First-principles data

Calculations on the ligand transfer F* + B(OCH3)3 → OCH3* + BF(OCH3)2, which hands OCH3 to a top Hf atom (originally bonded to 5 F and 3 O) on fluorinated monoclinic HfO2(-111), with 18.3 F per nm² (1.31 nm² cell) with RPBE//r2SCAN+rVV10 (remark: r2SCAN+rVV10 missed its lab check on barriers; a higher saddle may lie on the way; the barrier may be largely the molecule's release from another site; the starting site has a lower form; the surface is metastable, as it has a lower form) yield a forward activation barrier starting from the adsorbed reactant of 0.60 eV and a transition-state energy relative to the separated reactants of 1.44 eV.
With r2SCAN+rVV10, we obtain for a cluster of 6 Co atoms on α-cristobalite SiO2(101) terminated by 2.4 OSi(CH3)3 and 2.4 OH groups per square nanometer (most stable cluster geometry obtained, surface reaction not included) (remark: this method missed its lab check; may include a change of the surface itself; an atom lies within the surface; includes the cost of raising sunken adatoms to the surface; rests on an intact structure that is metastable against reacting with the surface) an E_b = [n E_adatom/slab − E_cluster/slab − (n − 1) E_slab]/n of 1.82 eV and an E_(N−1) + E_1 − E_N (adsorbed clusters and isolated adatom) of 2.56 eV.